{"compound": "Si", "system": "C_i-C_Si, charge 0, spin 1, about D2d symmetry, nucleus: Si with 1 C at 1.90 Å and 3 Si at 2.35 to 2.43 Å, 1.9 Å from the atom with the most spin, mean of 4 alike", "method": "PBEsol on HSE06 geometries", "remark": "the isotropic part lacks core polarization", "isotropic ²⁹Si hyperfine coupling a [MHz]": -45.6, "axial ²⁹Si hyperfine coupling b (A∥ = a + 2b) [MHz]": -2.44}